Compound & Space group & System & Theory & Result \\
\hline
calcium manganese ruthenium oxide Ca$_2$MnRuO$_6$ & No. 12 & - & r2SCAN+U & d$_{NN}$(Mn–O) 1.92 Å; d$_{NN}$(Ru–O) 1.93 Å; d$_{NN}$(Ca–O) 2.27 Å \\
La2NiPtO6 & C2/m & - & HSE06 hybrid DFT & maximum absolute site-projected moment within Ni spheres 1.68 μ_B \\
Li$_3$CmBi$_2$ & No. 164 & - & r2SCAN meta-GGA & Cm-6d N(E$_F$) in states per eV per Cm atom 0.12; Cm-5f N(E$_F$) in states per eV per Cm atom 0.001; Bi 6s contribution to N(E$_F$) in states per eV per Bi atom 0.001; Bi 6p contribution to N(E$_F$) in states per eV per Bi atom 0.030 \\
Ni(NO$_3$)$_2$·2H$_2$O & No. 14 & - & r2SCAN+U+rVV10 & magnetic moment on the nickel atom 1.72 μ_B \\
strontium mercury osmium oxide Sr$_2$HgOsO$_6$ & No. 146 & - & r2SCAN meta-GGA & m$_n$* parallel to the (001) plane 6.4 m0 \\
K$_2$ZnSn intermetallic & No. 63 & - & r2SCAN meta-GGA & average electron effective mass 0.80 m0 \\
ZrCu$_2$Zn intermetallic & No. 194 & - & r2SCAN meta-GGA & absolute value of the nuclear quadrupole coupling constant of copper 3.22 MHz; Cu NQR frequency ν$_{NQR}$ (highest line) 1.61 MHz; V$_{zz}$(Zn) 7.87 ×10²¹ V/m²; η$_Q$(Zn) 0.00; absolute value of the nuclear quadrupole coupling constant of zinc 23.2 MHz; Zn NQR frequency ν$_{NQR}$ (highest line) 6.97 MHz \\
yttrium neptunium phosphide YNp$_5$P$_6$ & No. 12 & - & r2SCAN meta-GGA & abs(m$_{spin}$) on Np (SOC) 3.37 μ_B; net spin magnetic moment including spin–orbit interaction 18.62 μB per formula unit \\
SrZn$_2$AlSn intermetallic & No. 107 & - & r2SCAN meta-GGA & average interband contribution to Im(ε) in the 800–2500 nm range 24 \\
CaIrZn & C2/m & - & r2SCAN meta-GGA & plasma frequency 2.52 eV; Fermi velocity v$_F$ (rms) 5.01 ×10⁵ m/s; product of resistivity and mean free path 41.6 ×10⁻¹⁶ Ω m²; smallest intraband plasma frequency 1.90 eV; Drude plasma energy (maximum over directions) 3.10 eV; ρ$_{0λ}$ along the best axis 28.2 ×10⁻¹⁶ Ω m² \\
K3CuNi2F9 & C2/m & - & r2SCAN+U & mean Bader atomic volume of potassium 17.3 Å³; mean Bader atomic volume of copper 8.5 Å³; mean Bader atomic volume of nickel 8.5 Å³; mean Bader atomic volume of fluorine 13.0 Å³ \\
yttrium titanium silicide YTi$_2$Si$_4$ & No. 71 & - & r2SCAN meta-GGA & volume 16.5 Å³/atom \\
AmMn$_4$LaCa$_2$O$_{12}$ & No. 6 & - & r2SCAN+U & La 5d orbital occupancy per atom 1.2; mean energy of the filled lanthanum 5d states measured from the Fermi level -4.20 eV; La 4f orbital occupancy per atom 0.2; mean energy of the filled lanthanum 4f states measured from the Fermi level -3.15 eV; Mn 3d orbital occupancy per atom 4.9; mean energy of the filled manganese 3d states measured from the Fermi level -4.60 eV \\
Ga$_4$O$_9$B$_2$ & No. 12 & - & r2SCAN meta-GGA & ΔE$_f$ -2.18 eV/atom \\
Co$_3$O$_2$F$_4$ & No. 2 & - & r2SCAN+U shifted to the HSE06 gap & refractive index at 589 nm in a direction 43° from the a axis 1.77; n (λ = 589 nm, E at 43° to b) 2.32; n (λ = 589 nm, E at 44° to c) 2.90 \\
YRh2PtB & P4/mmm & - & r2SCAN meta-GGA & average interband contribution to Im(ε) in the 800–2500 nm range 21 \\
AuSb$_3$Se$_3$ & No. 11 & - & r2SCAN+rVV10 & worst-axis ρ$_{0λ}$ 25.1 ×10⁻¹⁶ Ω m² \\
gold tin antimonide Au$_8$SnSb$_6$ & No. 2 & antimony-121 Mössbauer spectra & r2SCAN meta-GGA & average Mössbauer isomer shift (IS) referenced to InSb -1.70 mm/s \\
Sr2SnS4 & Pnma & - & r2SCAN+rVV10 & elastic tensor component C$_{11}$ 41.1 GPa; elastic tensor component C$_{12}$ 31.8 GPa; elastic tensor component C$_{13}$ 28.2 GPa; elastic tensor component C$_{22}$ 55.9 GPa; elastic tensor component C$_{23}$ 32.1 GPa; elastic tensor component C$_{33}$ 71.1 GPa \\
potassium thallium mercury fluoride KTlHgF$_6$ & No. 149 & - & r2SCAN meta-GGA & mean Bader atomic volume of potassium 20.8 Å³; mean Bader atomic volume of thallium 15.4 Å³; mean Bader atomic volume of mercury 19.3 Å³; mean Bader atomic volume of fluorine 17.7 Å³ \\
francium yttrium sulfide FrYS$_2$ & No. 166 & - & r2SCAN+rVV10 shifted to the HSE06 gap & ordinary refractive index at 589 nm 2.31; refractive index along the c axis at 589 nm 2.27 \\
HfCu3 & Pmmn & - & r2SCAN meta-GGA & computed energy gap including spin-orbit interaction 0.00 eV \\
SrCu$_4$Sn$_2$ intermetallic & No. 140 & - & r2SCAN meta-GGA & computed energy gap including spin-orbit interaction 0.00 eV \\
magnesium iridium silicide MgIr$_2$Si & No. 123 & - & r2SCAN meta-GGA & Ir 5d contribution to N(E$_F$) in states per eV per Ir atom 0.44; Si 3p contribution to N(E$_F$) in states per eV per Si atom 0.12 \\